First-principles data

Q: What does HSE06 with spin-orbit coupling where it matters, over all directions give for rhombohedral ordered Mg0.5Zn0.5Te in #160 (carriers: electrons)?
A: The electron effective mass m* is 0.15 m0.

Q: What does HSE06 with spin-orbit coupling where it matters, over all directions give for trigonal Cu2ZnGaSi2P3S3 in #144 (carriers: electrons)?
A: The electron effective mass m* is 0.34 m0.

Task: estimate the HSE06 with spin-orbit coupling where it matters result for orthorhombic ZrTeSe2 in #31 (carriers: both).
Answer: electron effective mass m* 0.28 m0

Task: estimate the HSE06 with spin-orbit coupling where it matters, over all directions result for hexagonal GaAl2Si2As3 in #186.
Answer: electron effective mass m* 0.39 m0

Q: What does HSE06 with spin-orbit coupling where it matters, over all directions give for AsTeSe2 in P1?
A: The electron effective mass m* is 0.29 m0.

Q: What does HSE06 with spin-orbit coupling where it matters give for tetragonal NaBiSe2 in #92 (carriers: electrons)?
A: The electron effective mass m* is 0.27 m0.

Q: What does r²SCAN, without spin-orbit coupling, over all directions give for stannite Ag2ZnGeS4?
A: The electron effective mass m* is 0.20 m0.

Q: What does HSE06 with spin-orbit coupling where it matters, over all directions give for trigonal Si6As8Se3 in #157?
A: The electron effective mass m* is 0.37 m0.

Q: What does HSE06 with spin-orbit coupling where it matters, over all directions give for rhombohedral CdInPS in #160?
A: The electron effective mass m* is 0.13 m0.

Q: What does r²SCAN give for orthorhombic Na2SeO4 (sodium selenate) in #63?
A: The electron effective mass m* is 0.55 m0.

Q: What does r²SCAN, without spin-orbit coupling, over all directions give for tetragonal Mg4HfN4 in #82?
A: The electron effective mass m* is 0.43 m0.

Task: estimate the r²SCAN+D4, without spin-orbit coupling, over all directions result for monoclinic ordered GeSe0.5S0.5 in #11.
Answer: electron effective mass m* 0.44 m0

Task: estimate the HSE06 with spin-orbit coupling where it matters, over all directions result for orthorhombic Sb2TeS2 in #62 (carriers: electrons).
Answer: electron effective mass m* 0.49 m0

Q: What does HSE06 with spin-orbit coupling where it matters, over all directions give for monoclinic BaCa2MgCd5AsP5 in #8 (carriers: electrons)?
A: The electron effective mass m* is 0.14 m0.

Task: estimate the r²SCAN, without spin-orbit coupling, over all directions result for orthorhombic Sr3AgHBrF3 in #44.
Answer: electron effective mass m* 0.75 m0

Q: What does r²SCAN+rVV10, without spin-orbit coupling, over all directions give for Mg4Se3S in R3m?
A: The electron effective mass m* is 0.49 m0.

Task: estimate the HSE06 without spin-orbit coupling, over all directions result for tetragonal CuTeBr in #91 (carriers: electrons).
Answer: electron effective mass m* 0.49 m0

Q: What does HSE06 with spin-orbit coupling where it matters, over all directions give for hexagonal MoTeSe in #186?
A: The electron effective mass m* is 0.53 m0.

Task: estimate the HSE06 with spin-orbit coupling where it matters, over all directions result for rhombohedral ordered Sn0.5Ge0.5Te in #160.
Answer: electron effective mass m* 0.18 m0

Task: estimate the r²SCAN result for monoclinic NaBi4Mg2O4F9 in #9.
Answer: electron effective mass m* 0.63 m0

Task: estimate the r²SCAN, without spin-orbit coupling, over all directions result for Li2CdPO3N in Pmn21.
Answer: electron effective mass m* 0.44 m0

Q: What does HSE06 with spin-orbit coupling where it matters, over all directions give for rhombohedral GeSb2I2 in #166?
A: The electron effective mass m* is 0.24 m0.

Q: What does HSE06 with spin-orbit coupling where it matters, over all directions give for rhombohedral BeGaNS in #160?
A: The electron effective mass m* is 0.23 m0.

Q: What does r²SCAN+rVV10, without spin-orbit coupling give for rhombohedral SrSnSe2 in #166?
A: The electron effective mass m* is 0.27 m0.